[ωB97X-D3(BJ)] gaseous Ir(Me-amd)(C2H4)2⁻, doublet, anion of: (N,N'-dimethylacetamidinato)bis(ethylene)iridium: minimum center–ligand bond length r(Ir–N) = 2.165 angstrom, longest Ir–N distance from the central atom to a ligand = 2.397 angstrom, minimum center–ligand bond length r(Ir–C) = 2.077 angstrom, longest Ir–C distance from the central atom to a ligand = 2.108 angstrom, C2H4-Ir-C2H4 angle = 135 degrees, smallest C2H4-Ir-N angle = 100 degrees
[ωB97X-D3(BJ)] gaseous Ir(Me-amd)(CO)⁺, doublet, cation of: carbonyl(N,N'-dimethylacetamidinato)iridium: minimum center–ligand bond length r(Ir–N) = 1.870 angstrom, longest Ir–N distance from the central atom to a ligand = 2.083 angstrom, Ir–C distance (center to ligand) = 1.897 angstrom, C-Ir-N bond angle (min.) = 102 degrees, largest C–Ir–N bond angle = 167 degrees, N–Ir–N valence angle = 65 degrees
[ωB97X-D3(BJ)] gaseous Ir(Me-amd)(CO)2⁺, doublet, cation of: dicarbonyl(N,N'-dimethylacetamidinato)iridium: minimum center–ligand bond length r(Ir–N) = 2.025 angstrom, longest Ir–N distance from the central atom to a ligand = 2.031 angstrom, Ir–C distance (center to ligand) = 1.911 angstrom, C–Ir–C valence angle = 89 degrees, C-Ir-N bond angle (min.) = 104 degrees, largest C–Ir–N bond angle = 167 degrees
[ωB97X-D3(BJ)] gaseous Ir(iPr-amd)(CO)2⁺, doublet, cation of: dicarbonyl(N,N'-diisopropylacetamidinato)iridium: minimum center–ligand bond length r(Ir–N) = 2.033 angstrom, longest Ir–N distance from the central atom to a ligand = 2.046 angstrom, Ir–C distance (center to ligand) = 1.897 angstrom, C–Ir–C valence angle = 88 degrees, C-Ir-N bond angle (min.) = 104 degrees, largest C–Ir–N bond angle = 168 degrees